Simulation summary

With DFT (r2SCAN), we obtain for Sn2Sb2Te5 in Cm a mass per unit volume of 6.049 g/cm^3, an average nearest-neighbor distance of 2.970 Å, a unit-cell parameter a of 14.01 Å, a b of 6.224 Å, a unit-cell parameter c of 9.883 Å and an angle between the a and c axes of the conventional cell of 134.5 °.

Calculations on SnV2 in I4/mmm with DFT (r2SCAN) yield a mass per unit volume of 7.791 g/cm^3, an average nearest-neighbor distance of 2.639 Å, a unit-cell parameter a of 3.253 Å, a unit-cell parameter c of 8.888 Å and a Sn-site bond length averaged over the 14 nearest neighbours of 2.947 Å.

Calculations on Re5V3 in P4/mmm with DFT (r2SCAN) yield a mass per unit volume of 16.02 g/cm^3, an average nearest-neighbor distance of 2.613 Å, a unit-cell parameter a of 3.036 Å, a unit-cell parameter c of 12.19 Å and a Re-site bond length averaged over the 8 nearest neighbours of 2.644 Å.

With DFT (r2SCAN), we obtain for Al5AsSb4 in Cm a mass per unit volume of 4.127 g/cm^3, an average nearest-neighbor distance of 2.593 Å, a unit-cell parameter a of 14.24 Å, a b of 4.301 Å, a unit-cell parameter c of 10.52 Å and an angle between the a and c axes of the conventional cell of 119.6 °.

With DFT (r2SCAN), we obtain for Nb2MoRu9 in P-3m1 a mass per unit volume of 11.49 g/cm^3, an average nearest-neighbor distance of 2.704 Å, a unit-cell parameter a of 5.455 Å, a unit-cell parameter c of 6.681 Å, an average bond length from Nb to its 12 closest atoms of 2.736 Å and an average bond length from Mo to its 12 closest atoms of 2.711 Å.

Calculations on AlCsSe2 in Ama2 with DFT (r2SCAN) yield a mass per unit volume of 3.402 g/cm^3, an average nearest-neighbor distance of 2.707 Å, a unit-cell parameter a of 6.124 Å, a b of 13.12 Å, a unit-cell parameter c of 7.721 Å and an average bond length from Se to its 2 closest atoms of 2.394 Å.

With DFT (r2SCAN), we obtain for Ge8SSe3Te4 in R-3m a mass per unit volume of 5.849 g/cm^3, an average nearest-neighbor distance of 2.845 Å, a unit-cell parameter a of 8.191 Å, a unit-cell parameter c of 19.94 Å and a Ge-site bond length averaged over the 6 nearest neighbours of 2.892 Å.

Calculations on BaCdPH in P63mc with DFT (r2SCAN) yield a mass per unit volume of 5.030 g/cm^3, an average nearest-neighbor distance of 2.290 Å, a unit-cell parameter a of 4.456 Å, a unit-cell parameter c of 10.82 Å and an average distance from the Cd site to its first coordination shell of 1.900 Å.